1. Mg₈Cd₂₃ZnSe₃₂ in #111: HSEsol volume per atom 27.3 Å³/atom
2. GeAsTe₃ in #11: HSE06+D3 volume per atom 26.5 Å³/atom